Q: What does r2SCAN+rVV10 give for ordered Hg0.5Zn0.5S in R3m?
A: The bulk modulus is 69 GPa.

Q: What does r2SCAN+rVV10 give for Cs4In2BiSb3 in Cmcm?
A: The bulk modulus is 13 GPa.

Q: What does r2SCAN+rVV10 give for CsNaGa2Sb8 in Pmn21?
A: The bulk modulus is 25 GPa.

Q: What does PBEsol give for Sn7Sb2Te2 in R-3m?
A: The bulk modulus is 50 GPa.

Q: What does r2SCAN+rVV10 give for SrCuPF in P4/mmm?
A: The bulk modulus is 80 GPa.

Q: What does r2SCAN+rVV10 give for Zr3Se4 in Cmmm?
A: The bulk modulus is 90 GPa.

Task: estimate the r2SCAN result for Lu2O2(O2) in P21/c.
Answer: bulk modulus 171 GPa

Task: estimate the r2SCAN result for Ta4Co25 in I-43m.
Answer: bulk modulus 212 GPa